First-principles data

ordered Hf0.5Zr0.5Si0.5Ge0.5 (P21/m)
functional: PET-OMat-S (machine-learned potential)
Hill shear modulus: 71.86 GPa
VRH Young's modulus: 182.1 GPa
Hill-averaged Poisson ratio: 0.267
polycrystalline longitudinal elastic wave velocity v_l: 5.154 km s⁻¹
shear sound speed (polycrystalline): 2.906 km s⁻¹
Debye temperature derived from elastic moduli: 366.8 K